{"compound": "Mn2AuIn", "space_group": "P4/mmm", "system": "-1% biaxial strain in the (110) plane", "method": "DFT (PBE)", "average volume per atom [Å³/atom]": 17.0}